* MgSn2ZnO4 in P4/mmm: GGA-PBEsol (remark: doubtful: the cell and its end members may not have kept one structure) mixing energy relative to Mg3ZnO4 and Sn3ZnO4 in the Pm-3m structure 157.3 meV atom⁻¹